Compound	Symmetry	System	Theory	Remark	Result
O2 adsorbed on bare cubic TaN(100), distorted	-	coverage 0.65 per nm², intact	rev-vdW-DF2	the same calculation in r2SCAN+rVV10 missed its lab check; the thin slab distorts; the surface is metastable, as it has a lower form; at best metastable, as a reacted form is lower in r2SCAN+rVV10	adsorption energy E_ads (negative = exothermic) -3.92 eV
Ca/Ti co-substituted wurtzite AlN with cation-site fractions of 8.33% Ca and 8.33% Ti	-	(0001)-oriented film at -3% biaxial strain, single Al40Ca4Ti4N48 special quasirandom structure	DFT (PBEsol)	the same calculation in r2SCAN+rVV10 missed its lab check	ordinary component of the high-frequency dielectric tensor, E ⊥ c 5.11; ion-clamped dielectric constant parallel to c 5.48
α-Al2O3 (0001) (hydroxylated, bridging OH: 15.3 nm⁻²)	-	C atom (in CH4AlO; bonded to 3 H and Al) of the adsorbed product of the step O-AlMe2* + H2O → O-AlMe(OH)* + CH4 (earlier: AlMe3 monomer binds at O-H and loses Me as CH4), surface coverage 0.73 nm⁻²	PBEsol ΔSCF on r²SCAN+rVV10 geometries	not checked against measurements; the product may have lower forms	shift in C 1s binding energy from that of C bonded to 3 H and Al in gaseous trimethylaluminum (TMA) -2.11 eV
amorphous InGaZnO4 of low density (4.75 g/cm³)	-	O atom (bonded to 1 In, 2 Ga and 1 Zn; 2.92 Å from the defect) at an O vacancy holding one H (charge +1; as H on metal; the missing O was bonded to 2 In and 1 Zn; nearest metals In at 2.1 Å, Zn at 2.5 Å, In at 2.6 Å, Zn at 2.9 Å and Zn at 3.7 Å)	DFT (r2SCAN)	not checked against measurements; a learned potential made the glass; without the cell's charged background, about 0.2 eV higher per unit of positive charge; with the core hole its sign may differ	O 1s BE shift (initial state only) vs. mean O BE of the defect-free film 1.00 eV; O 1s binding energy shift without final-state effects, relative to the same atom in the absence of the defect 0.35 eV
Y2Si2O7 with an amorphous structure	-	reaction Y-O + HF → Y-F + H-O of one molecule with one Y-O bond, one typical site: 2.44 Å bond, attacked Y with 7 O neighbors, leaving O with 1 Si and 2 Y neighbors, angles to the bond 102° and 136°	r²SCAN+rVV10	this method missed its lab check on reaction energies; a learned potential made the glass; other bonds change too; the search is unsure in glasses with a metal; the molecule falls apart with no barrier	product-state energy with the free molecule plus empty glass as the zero of energy (negative = more stable) -0.68 eV
the reaction CF3* → CF2* + F* on Ru(0001)	-	-	r²SCAN+rVV10//rev-vdW-DF2	not checked against measurements	surface reaction energy ΔE, each adsorbate in its own cell -0.59 eV
α-cristobalite SiO2 (101) with a trimethylsiloxy grafting density of 2.4 nm⁻² and a surface OH density of 2.4 nm⁻²	-	C atom (in C3H6O2; bonded to 3 H and C) of reacted EtCOOH (turned into C4H9O2 (with CH3 from the slab, on Si)), surface coverage 0.61 nm⁻²	HSE06 ΔSCF on r²SCAN+rVV10 geometries	not checked against measurements; one of several forms of this termination; other products may be lower	core-level C 1s binding-energy shift (relative to C bonded to 3 H and C in gaseous EtCOOH) -1.81 eV
stack of La-doped HfO2/SiO2 on Si(001)	-	interface 1, the upper (001) face of Si against SiO2	HISS	one small model of the interface; the same calculation in HSE06 missed its lab check	valence band offset, E_VBM(Si) − E_VBM(a-SiO2) 4.43 eV; electron barrier height from the Si CBM to the amorphous SiO2 CBM 2.71 eV
isolated neutral Si–Ca atom pair	-	lowest potential curve found, separated-atom asymptote set to zero	scalar-relativistic Hartree-Fock	not checked against measurements	interatomic potential energy U(r) at r = 1 Å 84.84 eV; interatomic potential energy U(r) at r = 1.1 Å 56.27 eV; interatomic potential energy U(r) at r = 1.2 Å 37.79 eV; interatomic potential energy U(r) at r = 1.3 Å 25.95 eV; interatomic potential energy U(r) at r = 1.4 Å 18.33 eV; interatomic potential energy U(r) at r = 1.5 Å 13.37 eV
amorphous Ga-Zn oxide (Ga:Zn = 1:1)	-	Zn atom (neighbours O at 1.90, 1.97 and 1.99 Å; nearest metal Ga at 2.90 Å; 1.87 Å from the defect) with the most spin in its sphere at an O vacancy (charge +1; the missing O was bonded to 1 Ga and 3 Zn; nearest metals Zn at 1.9 Å, Zn at 1.9 Å, Ga at 2.0 Å, Zn at 2.1 Å and Zn at 3.7 Å)	HSE06 on r²SCAN geometries	a learned potential made the glass; this form is never the stable one in HSE06	integrated s spin density within the atom's PAW sphere 0.032 electrons; p component of the local spin magnetization in the PAW sphere 0.035 electrons; on-site d spin population (PAW sphere) 0.007 electrons
the reaction NH2NH* → NHNH* + H* on Ir(211)	-	-	rev-vdW-DF2	not checked against measurements	surface reaction energy ΔE, each adsorbate in its own cell -0.61 eV
H_i near the SiO2/4H-SiC interface, polar (0001) and (000-1) faces	-	1.0 Å into the 4H-SiC from interface 1, the Si face, (0001), of 4H-SiC against SiO2, bonded to 1 C + 1 Si at charge +1, bonded to 3 Si at charge -1	HISS	one site in one model; its depth differs with its charge; the same calculation in HSE06 missed its lab check	Fermi level above the 4H-SiC VBM at which charge states +1 and -1 have equal formation energy 2.28 eV
fluorinated anatase TiO2(001), with 4.7 terminal F per nm²	-	etch step HBr(g) → Br (on 1 Ti) + H (on 1 O) (HBr splitting its H-Br bond, starting over Ti and O), 1.28 nm² cell	rev-vdW-DF2//r²SCAN+rVV10	not checked against measurements	adsorption energy of the reactant in the initial state, negative when bound -0.23 eV; reaction energy referenced to the separated reactants -0.62 eV
dissociative ionization of gas-phase TaF3Cl2 by electron impact to give TaF3Cl⁺ + Cl + 2e⁻	-	-	ωB97M-V//ωB97X-D3(BJ)	not checked against measurements	Eth (thermochemical, 0 K) 11.66 eV
regular Si-O bond near the interface of SiO2 on the polar faces of GaN	-	1.3 Å into the amorphous SiO2 from interface 1, the Ga face, (0001), of GaN against SiO2, total charge 0, reaction: among the atoms of Si-O + H2, a step that breaks Ga-O and H-H and forms Ga-H and O-H	r²SCAN+rVV10	one path at one site in one model; a more direct path may be much lower; not checked against measurements	forward barrier height 2.66 eV; reverse energy barrier 2.44 eV
Mo(110), with half a layer of O in threefold hollows (2×1)	-	C atom (in C6H6, which has no bond to the surface; bonded to H and 2 C; one of 6 alike) of reacted Mo(C6H6)2 (split into C6H6Mo (on Mo and O) and C6H6 (with no bond to the surface)), coverage 0.89 per nm²	PBEsol ΔSCF on r²SCAN+rVV10 geometries	not checked against measurements; other products may be lower; a charge-transfer final state, so the main line may lie higher	core-level C 1s binding-energy shift (relative to C bonded to H, 2 C and Mo in gaseous Mo(C6H6)2, after adding the adsorbate-free surface's work function) -0.49 eV
gas-phase reaction Sn(OEt)4 + HF → SnF(OEt)3 + EtOH	-	-	transition-state theory on PBE0-D3(BJ)	not checked against measurements; the saddle lies below the separated products; the reactants first form a complex; the barrier from the reactants' complex may be much higher	decadic logarithm of the rate per molecule (s⁻¹) at T = 200 °C with 100 Pa of the co-reactant 6.2; decadic logarithm of the rate per molecule (s⁻¹) at T = 300 °C with 100 Pa of the co-reactant 5.6; decadic logarithm of the rate per molecule (s⁻¹) at T = 400 °C with 100 Pa of the co-reactant 5.1
the gas-phase reaction TiCl3(OMe) → TiHCl3 + HCHO	-	-	ωB97M(2)//PBE0-D3(BJ)	not checked against measurements	ΔH(298 K) of reaction 280.3 kJ/mol
gaseous SnCl2(OiPr)⁺	-	singlet, cation of: dichloro(isopropoxo)tin	ωB97X-D3(BJ)	the ion is at best metastable	charge on the Sn atom from Hirshfeld population analysis (HPA) 0.89 e; Hirshfeld charge on each Cl atom 0.01 e; total Hirshfeld charge of the OCH(CH₃)₂ fragment 0.09 e
amorphous Ga2O3	-	O atom (bonded to 3 Ga; 3.04 Å from the defect) at interstitial H (charge -1; as a hydroxyl; nearest metals Ga at 2.6 Å, Ga at 2.6 Å, Ga at 2.8 Å, Ga at 2.9 Å and Ga at 3.1 Å)	HSE06 on r²SCAN geometries	such values missed their lab check; a learned potential made the glass; metals trap two of the electrons, and in HSE06 such forms are almost never as stable as charge +1; includes a lasting rearrangement of the glass; the sign means little, as η is near 1	¹⁷O quadrupole coupling C_Q (eQV_zz/h) 5.62 MHz
t-HfO2 (001) slab in vacuum (P42/nmc, 2 cation layers)	-	orientation given for a 3.6 × 3.6 × 5.2 Å bulk cell, top and bottom each with 2 × (O exchanged for 2 F) per 25 Å²	r²SCAN+rVV10	not checked against measurements; the film left that phase as it relaxed, and what it became depends on the search	interlayer relaxation between cation layers 1 and 2 relative to the bulk (numbered from the surface, averaged over both faces) 4.6 %
fluorinated wurtzite ZnO (10-10) surface with an F coverage of 11.9 nm⁻²	-	ligand transfer F* + Sn(acac)2 → acac* + SnF(acac), which hands acac to a top Zn atom (originally bonded to 4 F and 1 O), 1.34 nm^2 surface supercell	r²SCAN+rVV10	the product has a lower form; the surface is metastable, as it has a lower form	ΔZPE of reaction (separated reactants → separated products) 0.01 eV
cubic NiAl	Pm-3m	V substituting for Ni at the (112) antiphase boundary, rigid-body shift (1/2)[11-1]	RPBE on r²SCAN geometries	not checked against measurements	segregation energy at the site closest to the fault plane (negative = bound) -0.530 eV
Li-atom interstitial in amorphous SiCN:H film material with hydrogen concentration of 21 at.%	-	EF − E_VBM = Eg/2	HSE06 on r²SCAN geometries	not checked against measurements; the glass is a bond-switching model; no lower charge was tried; the guest binds to a flaw of the glass in some cells	energetically favoured charge state 1 e